revTPSS predicts that ordered InP0.5As0.5 [Pmn2_1, No. 31] (remark: doubtful: it includes the strain energy of another functional's geometry) has a ΔH_f of -0.16 eV per atom.